Calculated properties

monoclinic HfO2 (P21/c, No. 14), (Nb_{Hf}–Ba_{Hf}) defect complex, charge 0, spin 1/2, about C1 symmetry, nucleus: O with 2 Hf at 2.00 to 2.06 Å, 1 O at 2.04 Å and 1 Ba at 2.45 Å, 2.04 Å from the atom with the most spin / hybrid DFT (HSE06) (remark: this charge is never the stable one) / net p spin on the atom (in its PAW sphere) 0.374 electrons
α-Al2O3 (R-3c), Ca on Al's site next to Mg on Al's site, charge -1, spin 1/2, about C1 symmetry, nucleus: O with 4 Al at 1.86 to 1.98 Å, 4.93 Å from the atom with the most spin / hybrid DFT (HSE06) / net p spin on the atom (in its PAW sphere) 0.015 electrons